Q: What does r2SCAN+rVV10 give for Sr4Ti3O10 [I4/mmm]?
A: The energy of formation is -3.5 eV per atom.

Task: estimate the r2SCAN result for CaCl2-type CaBr2 [Pnnm] (no spin).
Answer: energy of formation -2.3 eV per atom
Experiment gives CaBr2 (Pnnm) a formation enthalpy of -682.8 kJ/mol.

Q: What does r2SCAN give for KScS$_2$ [R$\bar{3}$m]?
A: The energy of formation is -2.0 eV per atom.

Q: What does r2SCAN give for Ba2LaCu2TaO8 [P4/mmm]?
A: The energy of formation is -2.7 eV per atom.